{"formula": "Rb2AgZrOF5", "sg": "I4mm", "xc": "optPBE-vdW", "calculated minimum direct energy gap [eV]": 3.269}
{"formula": "full-Heusler NbFe2Al", "case": "+1% (110) biaxial strain", "xc": "HSE06", "calculated minimum direct energy gap [eV]": 1.023, "strain energy per atom [meV per atom]": 3.705, "average in-plane normal stress (+ tensile, − compressive) [GPa]": 5.002}
{"formula": "rhombohedral Au1 Ga1 O2", "sg": "No. 166", "case": "at p = 15 GPa", "xc": "r2SCAN", "calculated minimum direct energy gap [eV]": 2.114}
{"formula": "Ga3P2As", "sg": "I-4m2", "case": "-3% biaxial strain in the (001) plane, other dimensions held", "xc": "optB88-vdW", "calculated minimum direct energy gap [eV]": 1.621}